Q: What does r2SCAN give for interstitial titanium in CuAu-I GaAlAs2 (an ordered alloy)?
A: The dNN(Ti–Ga) at q = +2 is 2.64 Å and the dNN(Ti–Ga) at q = +1 is 2.59 Å.

Task: estimate the HSE06 result for interstitial titanium in zinc blende gallium monophosphide [F-43m].
Answer: dNN(Ti–Ga) at q = +2 2.57 Å, dNN(Ti–Ga) at q = +1 2.54 Å and dNN(Ti–Ga) at q = 0 2.46 Å

Task: estimate the HSE06 result for Ti adatom on free-standing monolayer GaS (remark: such sites, shapes and spins missed their lab check).
Answer: minimum Ti–Ga distance for defect charge -1 2.36 Å, out-of-plane height of Ti above the monolayer's outer atomic plane in the -1 charge state 0.53 Å, Bader partial charge on the Ti atom, cell charge -1 1.37 e, net spin polarization N_↑ − N_↓ in the -2 charge state 0.0 μ_B, minimum Ti–Ga distance for defect charge -2 2.31 Å and out-of-plane height of Ti above the monolayer's outer atomic plane in the -2 charge state 0.35 Å